First-principles data

r2SCAN+rVV10//rev-vdW-DF2 predicts that PF adsorbed on Co/Si-terminated CoSi(100) (remark: the same calculation in rev-vdW-DF2 missed its lab check; the slab's lower magnetic state isn't used) has a formation energy (against HF(g), PH3(g) and H2(g)) of -1.07 eV. RPBE//rev-vdW-DF2 gives CH3N(CH)CH2/δ-Ni2Si(100) (Ni-terminated, axes b < a < c) (remark: the same calculation in rev-vdW-DF2 missed its lab check) a formation energy (against CH4(g), NH3(g) and H2(g)) of 4.30 eV. r2SCAN+rVV10//rev-vdW-DF2 gives Mo(PF3)3 on Si-terminated tetragonal MoSi2(112) (remark: the same calculation in rev-vdW-DF2 missed its lab check) a formation energy (against Mo(s), HF(g), PH3(g) and H2(g)) of -8.31 eV. rev-vdW-DF2 predicts that the Mo2N(001) slab (β phase, Mo/N termination) with CH2CC adsorbed (remark: this method missed its lab check; the program warned about an electronic state) has a formation energy (against CH4(g) and H2(g)) of 2.46 eV. r2SCAN predicts that the F_O defect in a-In-Ga-Zn-O with a cation ratio of In:Ga:Zn = 2:2:1 (at an O site originally bonded to Zn at 1.91 Å, In at 2.14 Å, In at 2.18 Å, In at 2.25 Å, Fermi level at the conduction band minimum, against ½F2 and ½O2) (remark: a learned potential made the glass; not checked against measurements; one site in one model) has a formation energy (charge +1) of -1.48 eV. rev-vdW-DF2 gives Mo(cyclo[CCHCHCHCH])Cp adsorbed on Mo(110) (remark: this method missed its lab check) a formation energy (against Mo(s), CH4(g) and H2(g)) of 8.36 eV. optB88-vdW//rev-vdW-DF2 gives atomic Ir adsorbed on Al/Ir-terminated IrAl(110) (remark: the same calculation in rev-vdW-DF2 missed its lab check) a formation energy (against Ir(s)) of 1.55 eV. rev-vdW-DF2 predicts that CH3C(C)(CH3)NH2_ads on rhodium (111) (remark: this method missed its lab check) has a formation energy (against CH4(g), NH3(g) and H2(g)) of 2.14 eV. RPBE//rev-vdW-DF2 predicts that BHOC(CH3)(CHC(CH3)(O)) adsorbed on Cu(111) (remark: the same calculation in rev-vdW-DF2 missed its lab check; some starts fell apart, so it may be short-lived) has a formation energy (against BH3(g), H2O(g), CH4(g) and H2(g)) of 6.35 eV. HISS predicts that the hydrogen interstitial (H_i) in the vicinity of the interface between HfO2/SiO2 and Si0.75Ge0.25(001) coherently strained to silicon (0.7 Å into the amorphous SiO2 from interface 4, the lower (001) face of Si0.75Ge0.25 against SiO2, bonded to 1 O at charge +1, bonded to 1 Si at charge -1, Fermi level at the VBM of Si0.75Ge0.25, against H2 molecules) (remark: one site in one model; not converged with the cell's size; its depth differs with its charge; not checked against measurements) has a formation energy (charge -1) of 0.63 eV. HSE06 predicts that an interstitial O2 molecule in amorphous In-Ga-Zn oxide (In:Ga:Zn = 1:1:4) (at a site beside a void where it rests at charge 0 as a triplet O2 molecule, with O bonded to Zn at 2.48 Å, and O bonded to no metal, Fermi level at the conduction band minimum, against O2 gas) (remark: a learned potential made the glass; not checked against measurements, and a related check on crystals missed; without dispersion; one site in one model) has a formation energy (charge 0) of 1.04 eV, a formation energy (charge -1) of 0.39 eV and a formation energy (charge -2) of -0.07 eV. DD-PBE0 predicts that interstitial F in amorphous InGaZnO4 (cooled at 270 K/ps) (at a site where it rests at charge -1 as a fluoride ion, with F bonded to Zn at 2.04 Å, In at 2.15 Å, Fermi level at the conduction band minimum, against ½F2) (remark: a learned potential made the glass; not checked against measurements; one site in one model) has a formation energy (charge -1) of -3.99 eV. r2SCAN+rVV10//rev-vdW-DF2 predicts that CH2C(C)CH adsorbed on Al-terminated RuAl(100) precovered with 1.9 tmm per nm² (1.07 nm² cell, tmm: trimethylenemethane) (remark: the same calculation in rev-vdW-DF2 missed its lab check on clean surfaces) has a formation energy (against CH4(g) and H2(g)) of 6.63 eV and a change in adsorption energy from the clean surface (positive if weaker) of -0.05 eV. rev-vdW-DF2 predicts that cyclo[CCHCHCHCH] adsorbed on θ-phase CuAl2(001) with Al termination (remark: this method missed its lab check) has a formation energy (against CH4(g) and H2(g)) of 5.09 eV. optB88-vdW//rev-vdW-DF2 gives atomic O coadsorbed with 8.9 preadsorbed CO per nm² on Ru(10-15) (1.35 nm² cell) (remark: the same calculation in rev-vdW-DF2 missed its lab check on clean surfaces; the layer rearranges into a higher form than its reference, and a lower one may exist; the search may have missed a lower arrangement of the layer) a formation energy (against H2O(g) and H2(g)) of 0.06 eV and a change in adsorption energy from the clean surface (positive if weaker) of 0.89 eV. optB88-vdW//rev-vdW-DF2 predicts that the cyclo-CCHCHCHCH adsorption structure on Al3Sc(111) with Al/Sc surface termination (remark: the same calculation in rev-vdW-DF2 missed its lab check) has a formation energy (against CH4(g) and H2(g)) of 4.85 eV. HSE06 gives near-interface oxygen vacancy in a-Al2O3/a-InGaZn4O7 (0.1 Å into the amorphous Al2O3 from interface 1, at a site bonded to 2 Al + 2 Zn, Fermi level at the VBM of amorphous InGaZn4O7, against O2 molecules) (remark: one site in one model; a nearby site is lower; a lower state of another sort isn't counted; not converged with the cell's size; a lower structure may be missing; not checked against measurements) a formation energy (charge +2) of -0.52 eV. HSE06 gives N on O's site in amorphous Ga-Zn oxide (Ga:Zn = 2:1) (at an O site originally bonded to Ga at 1.84 Å, Ga at 1.86 Å, Ga at 1.89 Å, Fermi level at the conduction band minimum, against ½N2 and ½O2) (remark: a learned potential made the glass; not checked against measurements, and a related check on crystals missed; a single hole may be bound too weakly; one site in one model) a formation energy (charge 0) of 4.56 eV. DD-PBE0 gives Cl on O's site in amorphous In-Zn oxide (In:Zn = 1:2) (at an O site originally bonded to Zn at 2.02 Å, In at 2.09 Å, In at 2.13 Å, Zn at 2.22 Å, Fermi level at the conduction band minimum, against ½Cl2 and ½O2) (remark: a learned potential made the glass; not checked against measurements; one site in one model; may include the glass's own relaxation; the ion has left its site, so it's more like an interstitial near a neutral vacancy) a formation energy (charge -1) of 1.69 eV. r2SCAN+rVV10//rev-vdW-DF2 gives surface-bound SiBrCl on (210)-oriented HfSi (silicon termination, axial lengths b < c < a) (remark: the same calculation in rev-vdW-DF2 missed its lab check) a formation energy (against HCl(g), SiH4(g), HBr(g) and H2(g)) of -2.90 eV. HSE06 (relaxed in HSE06) gives interstitial molecular O2 in amorphous In-Ga-Zn-O with In:Ga:Zn of 5:1:6 (at a site beside a void where it rests at charge 0 as a triplet O2 molecule, with O bonded to no metal, and O bonded to In at 2.60 Å, Fermi level at the conduction band minimum, against O2 gas) (remark: a learned potential made the glass; not checked against measurements, and a related check on crystals missed; without dispersion; one site in one model) a formation energy (charge 0) of 1.28 eV and a formation energy (charge -1) of 0.59 eV. optB88-vdW//rev-vdW-DF2 gives cyclo[CH(Si)CHCHCHCH]* on Si-terminated CoSi2(111) (remark: the same calculation in rev-vdW-DF2 missed its lab check) a formation energy (against SiH4(g), CH4(g) and H2(g)) of 5.08 eV. HSE06 (relaxed in HSE06) gives an interstitial H2O (molecular or as 2 OH) in a-In-Ga-Zn-O with In:Ga:Zn = 3:1:2 (at a site beside a void where it rests at charge 0 as two hydroxyls, with O bonded to Zn at 2.05 Å, In at 2.23 Å, In at 2.36 Å, and O bonded to In at 2.07 Å, In at 2.15 Å, Fermi level at the conduction band minimum, against water vapour) (remark: a learned potential made the glass; not checked against measurements, and a related check on crystals missed; without dispersion; one site in one model) a formation energy (charge 0) of -0.58 eV. HSE06 predicts that interstitial O near the interface of HfO2/SiO2 on Si(001) (1.1 Å into the amorphous SiO2 from interface 1, the upper (001) face of Si against SiO2, bonded to 2 Si at charge 0, bonded to 2 Si at charge -2, Fermi level at the VBM of Si, against O2 molecules) (remark: one site in one model; the defect moves or rebonds away from this site; not converged with the cell's size; not checked against measurements) has a formation energy (charge 0) of -3.76 eV.